Zr6NO in R-3 | hybrid DFT (HSE06) | volume 18.0 Å³ per atom
CuZr in R-3m | PET-MAD-S 1.6 (machine-learned potential) (remark: doubtful: it relaxed to a cell whose proportions differ from the given one's by over 8%) | volume 18.0 Å³ per atom